First-principles data

ZrPo in P63/mmc, No. 194, under uniaxial strain of +0.5% in the [1-100] direction; PBEsol (remark: doubtful); average Fermi velocity 3.546 10⁵ m/s
PdCu2Si in Amm2, No. 38; MN15-L (remark: doubtful); average Fermi velocity 7.351 10⁵ m/s
AgInSeTe in R3m, No. 160, (0001) in-plane biaxial strain of +2.4%, no out-of-plane cell relaxation; r²SCAN (remark: doubtful); average Fermi velocity 3.174 10⁵ m/s
RuPd3 in Pm-3m; LDA (remark: doubtful); average Fermi velocity 3.404 10⁵ m/s
lanthanum monobismuthide (LaBi) in P4/mmm, No. 123, pressurized to 3 GPa; r²SCAN (remark: doubtful); average Fermi velocity 3.743 10⁵ m/s
CdTe in P63/mmc, at 4 GPa; PBEsol; average Fermi velocity 3.406 10⁵ m/s
WTa in Cmme, No. 67, using the WMo cell parameters; LDA+SOC (remark: doubtful); average Fermi velocity 6.004 10⁵ m/s
Cu3Mg in Pm-3m, No. 221; PBEsol (remark: doubtful); average Fermi velocity 10.34 10⁵ m/s
TiFe2Ga in Fm-3m, No. 225, +0.75% isotropic strain within the (001) plane; PBEsol; average Fermi velocity 1.965 10⁵ m/s; spin polarisation of the electronic states near the Fermi level -80.87 %; maximum site-projected spin moment 0.592 μ_B; strain energy Es 1.222 meV per atom; average of the two in-plane principal stresses (tension taken as positive) 2.476 GPa
FeSi in Pm-3m; r²SCAN (remark: doubtful); average Fermi velocity 1.529 10⁵ m/s
ordered BaZn0.5Mg0.5 in Imm2, No. 44, using the Ba2ZnAl cell parameters; PBEsol; average Fermi velocity 3.238 10⁵ m/s
ZnBi2 in P-3m1, No. 164, shear strain of +3.6% between the [1-100] and [0001] directions; r²SCAN; average Fermi velocity 7.577 10⁵ m/s; shear stress 0.348 GPa
silver antimony ditelluride (AgSbTe2) in Cmmm, No. 65, using the AuSbTe2 cell parameters; PBEsol (remark: doubtful); average Fermi velocity 8.134 10⁵ m/s
B19 VPt in Pmma, +3.6% uniaxial strain along [100], other dimensions held; TM; average Fermi velocity 2.994 10⁵ m/s; strain energy Es 26.93 meV per atom; stress along the uniaxial loading direction (positive for tension) 15.59 GPa
AgCu in P4/mmm, No. 123, under uniaxial strain of -1% in the [100] direction; LAK (remark: doubtful); average Fermi velocity 12.52 10⁵ m/s
PTe in Cmcm; SCAN+rVV10 (remark: doubtful); average Fermi velocity 10.73 10⁵ m/s
BaLa2Ir in R-3m, No. 166; vdW-DF-cx (remark: doubtful); average Fermi velocity 3.005 10⁵ m/s
LiZrPt2 in P4/mmm, on the lattice of LiNbPt2; HSE06 (remark: doubtful); average Fermi velocity 8.127 10⁵ m/s
RuPtRhAl in F-43m, No. 216, using the RuPtNiAl cell parameters; HSE06; average Fermi velocity 2.847 10⁵ m/s
MgNiN in P4/mmm, No. 123; PBEsol; average Fermi velocity 3.345 10⁵ m/s; shear modulus (VRH average) 74.44 GPa; Young's modulus (Voigt–Reuss–Hill average) 189.8 GPa; C11 191.1 GPa; C12 65.00 GPa; C13 75.03 GPa
PdNiIn2 in P3m1, No. 156; rSCAN (remark: doubtful); average Fermi velocity 3.920 10⁵ m/s
CoFe in R-3m, No. 166; PBEsol; average Fermi velocity 2.620 10⁵ m/s; maximum site-projected spin moment 2.278 μ_B; structural energy difference relative to the C2/m form -11.81 meV per atom [observed: CoFe (Pm-3m): ordered moment = 2.9 μB (for Fe)]
hexagonal close-packed elemental manganese, calculated at 10 GPa from an initial hcp cell; LDA (remark: doubtful); average Fermi velocity 3.210 10⁵ m/s
hcp Co in P63/mmc, -2.4% uniaxial strain along [1-100], other dimensions held; TM (remark: doubtful); average Fermi velocity 3.517 10⁵ m/s